First-principles data

1. β-Si3N4 (0001) surface without adsorbates, surface Si atom (bonded to 3 N, and to Cl of the adsorbate; 0.3 Å below the adsorbate-free surface's top heavy atom) beside reacted BCl3 (split into BCl2 (on N and Si) and Cl (on Si)), adsorbed at an areal density of 0.67/nm²: r2SCAN ΔSCF on r2SCAN+rVV10 geometries (remark: its lab check passed, but had no case like this; the surface is metastable, as it has a lower form; other products may be lower) silicon 2p3/2 ionisation energy referred to the adsorbate-free surface's vacuum level after calibration against a single measured line 107.30 eV, ΔBE(Si 2p3/2) vs. the substrate peak 0.50 eV, Si 2p3/2 core-level shift excluding final-state screening, relative to the same line of the substrate 0.54 eV, screening component of the substrate-referenced silicon 2p3/2 binding-energy shift -0.04 eV
2. bare (100)-oriented silicon surface with asymmetric dimers in a primitive (2×2) pattern, surface Si atom (bonded to 3 Si, and to Cl of the adsorbate; 0.3 Å below the adsorbate-free surface's top heavy atom) beside reacted SiHCl3 (split into Cl2HSi (on Si) and Cl (on Si)), adsorbed at an areal density of 0.85/nm²: HSE06 ΔSCF on r2SCAN+rVV10 geometries (remark: its lab check passed, but had no case like this; other products may be lower) silicon 2p3/2 ionisation energy referred to the adsorbate-free surface's vacuum level after calibration against a single measured line 105.18 eV, ΔBE(Si 2p3/2) vs. the substrate peak 0.88 eV
3. (101)-oriented α-cristobalite SiO2 with a single-silanol surface concentration of 4.9 × 10¹⁴ cm⁻², surface Si atom (bonded to 3 O, and to O of the adsorbate; 1.8 Å below the adsorbate-free surface's top heavy atom) beside reacted HCHO (turned into CH3O2 (with OH from the slab, on Si)), adsorbed at an areal density of 0.61/nm²: HSE06 ΔSCF on r2SCAN+rVV10 geometries (remark: its lab check passed, but had no case like this; other products may be lower) silicon 2p3/2 ionisation energy referred to the adsorbate-free surface's vacuum level after calibration against a single measured line 108.60 eV, ΔBE(Si 2p3/2) vs. the substrate peak -0.09 eV
4. (111)-oriented CoSi2 with a bare surface ending in the atomic planes Si, Co, Si, Si atom (bonded to O and 3 C) of intact adsorbed SiMe3(OH), adsorbed at an areal density of 0.91/nm²: r2SCAN ΔSCF on r2SCAN+rVV10 geometries (remark: its lab check passed, but had no case like this; the hole is probably overscreened in this small cell) EB(Si 2p3/2) (EF = 0, calibrated to one experimental line) 101.68 eV, ΔBE(Si 2p3/2) vs. the substrate peak 2.29 eV, screening component of the substrate-referenced silicon 2p3/2 binding-energy shift 1.90 eV
5. bare NiSi(010), in the setting Pnma, whose b is the shortest axis, surface Si atom (bonded to 4 Ni and Si, and to Br of the adsorbate; 0.1 Å above the adsorbate-free surface's top heavy atom) beside adsorbed atomic Br, coverage 0.89 per nm²: RPBE ΔSCF on r2SCAN+rVV10 geometries (remark: its lab check passed, but had no case like this; the thin slab distorts; the surface is metastable, as it has a lower form) EB(Si 2p3/2) (EF = 0, calibrated to one experimental line) 99.84 eV, ΔBE(Si 2p3/2) vs. the substrate peak 0.16 eV
6. pristine (001) facet of C54-type TiSi2, surface Si atom (bonded to 2 Si and 3 Ti, and to C of the adsorbate; 0.3 Å above the adsorbate-free surface's top heavy atom) beside reacted GaEt3 (split into C4H10Ga (on Si and Ti) and C2H5 (on Si and Ti)), adsorbed at an areal density of 0.64/nm²: r2SCAN ΔSCF on r2SCAN+rVV10 geometries (remark: its lab check passed, but had no case like this; the thin slab distorts; the surface is metastable, as it has a lower form; other products may be lower) EB(Si 2p3/2) (EF = 0, calibrated to one experimental line) 99.30 eV, ΔBE(Si 2p3/2) vs. the substrate peak 0.33 eV, Si 2p3/2 core-level shift excluding final-state screening, relative to the same line of the substrate 0.27 eV, screening component of the substrate-referenced silicon 2p3/2 binding-energy shift 0.06 eV
7. Ru(0001), with a quarter layer of O in hcp hollows (2×2), Si atom (in C3H9Si; bonded to 3 C, and to O of the surface) of reacted SiMe3Cl (split into C3H9Si (on O) and Cl (on Ru)), coverage 0.99 per nm²: r2SCAN ΔSCF on r2SCAN+rVV10 geometries (remark: its lab check passed, but had no case like this; other products may be lower) EB(Si 2p3/2) (EF = 0, calibrated to one experimental line) 100.40 eV